DFT results

compound  case  functional  result
prereaction complex for gas-phase formation of WO$_2$(NH$_2$)$_2$ and HCl from WO$_2$(NH$_2$)Cl and NH$_3$ by protonolysis  singlet  ωB97X-D3(BJ)  ΔS(298 K, 1 bar) relative to separated reactants -144.6 J/(mol K); Hirshfeld fragment charge (first reactant) -0.28 e
entrance-channel complex of the gas-phase WH$_2$(O)Cl$_2$ + BH$_3$ → WH$_3$(O)Cl + BH$_2$Cl exchange reaction  singlet  ωB97X-D3(BJ)  ΔS(298 K, 1 bar) relative to separated reactants -155.4 J/(mol K); d(W–B) of the additional bond between the reactants 2.18 Å; Mayer bond order (MBO) of the additional W–B bond linking the reactants 0.61; d(W–H) of the additional bond between the reactants 2.14 Å; Mayer bond order (MBO) of the additional W–H bond linking the reactants 0.19; d(H–B) of the additional bond between the reactants 1.30 Å
reactant complex of the gas-phase insertion Ni(tmeda)Cl2 + SiF2 → Ni(SiClF2)(tmeda)Cl  triplet; tmeda: tetramethylethylenediamine  ωB97X-D3(BJ)  ΔS(298 K, 1 bar) relative to separated reactants -184.0 J/(mol K); d(N–Si) of the additional bond between the reactants 1.96 Å; Mayer bond order (MBO) of the additional N–Si bond linking the reactants 0.67; Hirshfeld fragment charge (first reactant) 0.04 e; N$_α$ − N$_β$ on the first reactant fragment 1.87
entrance-channel complex of the gas-phase WH(CH$_3$)$_5$ + BH$_3$ → WH$_2$(CH$_3$)$_4$ + BH$_2$CH$_3$ exchange reaction  singlet  ωB97X-D3(BJ)  ΔS(298 K, 1 bar) relative to separated reactants -177.1 J/(mol K); d(W–B) of the additional bond between the reactants 2.47 Å; Mayer bond order (MBO) of the additional W–B bond linking the reactants 0.50; d(H–B) of the additional bond between the reactants 1.30 Å; Mayer bond order (MBO) of the additional H–B bond linking the reactants 0.52; Hirshfeld fragment charge (first reactant) 0.21 e
reactant complex of the gas-phase ligand exchange Hf(N(CH3)2)4 + Al(CH3)3 → Hf(N(CH3)2)3(CH3) + Al(N(CH3)2)(CH3)2  singlet  ωB97X-D3(BJ)  ΔS(298 K, 1 bar) relative to separated reactants -237.2 J/(mol K); d(Hf–C) of the additional bond between the reactants 2.86 Å; Mayer bond order (MBO) of the additional Hf–C bond linking the reactants 0.16; Hirshfeld fragment charge (first reactant) 0.06 e
entrance-channel complex of the gas-phase WH(O)F$_3$ + BH$_3$ → WH$_2$(O)F$_2$ + BH$_2$F exchange reaction  singlet  ωB97X-D3(BJ)  ΔS(298 K, 1 bar) relative to separated reactants -163.6 J/(mol K); d(W–B) of the additional bond between the reactants 2.21 Å; Mayer bond order (MBO) of the additional W–B bond linking the reactants 0.60; d(W–H) of the additional bond between the reactants 2.10 Å; Mayer bond order (MBO) of the additional W–H bond linking the reactants 0.24; d(H–B) of the additional bond between the reactants 1.25 Å
entrance-channel complex of the gas-phase TiH$_3$Cl + BH$_3$ → TiH$_4$ + BH$_2$Cl exchange reaction  singlet  ωB97X-D3(BJ)  ΔS(298 K, 1 bar) relative to separated reactants -143.9 J/(mol K); d(Ti–B) of the additional bond between the reactants 2.10 Å; Mayer bond order (MBO) of the additional Ti–B bond linking the reactants 0.64; d(Ti–H) of the additional bond between the reactants 1.93 Å; Mayer bond order (MBO) of the additional Ti–H bond linking the reactants 0.29; d(H–B) of the additional bond between the reactants 1.27 Å
ligand-exchange intermediate for WO$_2$Cl$_2$(g) + In(CH$_3$)$_3$(g) → WO$_2$(CH$_3$)Cl(g) + In(CH$_3$)$_2$Cl(g)  singlet, whose only reacting bonds are the old W-Cl and the new W-C  ωB97X-D3(BJ)  ΔS(298 K, 1 bar) relative to separated reactants -194.0 J/(mol K); d(O–In) of the additional bond between the reactants 2.21 Å; Mayer bond order (MBO) of the additional O–In bond linking the reactants 0.36; Hirshfeld fragment charge (first reactant) -0.29 e